| crystal | symmetry | method | result |
|---|---|---|---|
| TiSnSb | Fddd | r²SCAN | reflectance at 450 nm 51 %; reflectance at 550 nm 54 %; reflectance at 633 nm 53 %; reflectance at 650 nm 53 % |
| Sc2CrIr5B2 (scandium chromium iridium boride) | P4/mbm, No. 127 | r²SCAN | shear modulus G 115 GPa; Young's modulus (Y) 298 GPa; Poisson ratio (ν) 0.30; density 13.9 g cm⁻³; hydrostatic bulk modulus 245 GPa; universal anisotropy factor AU 0.14 |
| LiAg2MnCl6 (lithium silver manganese chloride) | P1, No. 1 | r²SCAN+U | me* 4.00 mₑ |
| K2Hg2Br5 | C2/m | r²SCAN+rVV10 | V/N 33.5 Å³/atom |
| intermetallic LaAgZn2 | Fm-3m, No. 225 | r²SCAN | electron occupation of the 3d subshell per zinc atom 9.9; centroid of the occupied Zn 3d PDOS (EF = 0) -7.31 eV |
| TlAg2CaF8 | P2/m | r²SCAN | net magnetization 0.08 μ_B/atom |
| La2YScS6 (lanthanum yttrium scandium sulfide) | P21/c, No. 14 | r²SCAN | principal EFG component Vzz at the La site -10.3 ×10²¹ V/m²; La quadrupolar asymmetry parameter ηQ 0.45; magnitude of the La quadrupole coupling constant 51.3 MHz; highest-frequency La NQR line 10.8 MHz; principal EFG component Vzz at the Y site 2.38 ×10²¹ V/m²; Y quadrupolar asymmetry parameter ηQ 0.85 |
| intermetallic Sr4RhAu | P4/mmm, No. 123 | r²SCAN | Sr 4d partial density of states at the Fermi level per eV per Sr atom 0.18; Rh 4d partial density of states at the Fermi level per eV per Rh atom 0.083; Au 5d partial density of states at the Fermi level per eV per Au atom 0.008 |
| intermetallic SrRhSn | P4/nmm, No. 129 | r²SCAN+rVV10 | reflectance at 450 nm 44 %; reflectance at 550 nm 46 %; reflectance at 633 nm 57 %; reflectance at 650 nm 57 % |
| LaFeCN | P4/nmm, No. 129 | r²SCAN | shear modulus G 81.0 GPa; Young's modulus (Y) 209 GPa; Poisson ratio (ν) 0.29; density 7.22 g cm⁻³; hydrostatic bulk modulus 163 GPa; universal anisotropy factor AU 1.7 |
| intermetallic NaAuSn | Pnma, No. 62 | r²SCAN | absorptive part of the interband relative permittivity at 0.5 eV 30; absorptive part of the interband relative permittivity at 0.75 eV 36; absorptive part of the interband relative permittivity at 1 eV 41; absorptive part of the interband relative permittivity at 1.25 eV 30; absorptive part of the interband relative permittivity at 1.5 eV 20; absorptive part of the interband relative permittivity at 2 eV 23 |
| Co3S4 (cobalt sulfide) | C2/m, No. 12 | r²SCAN | E(VB) − E(VB−1) in the spin channel of the valence-band maximum 0.32 eV |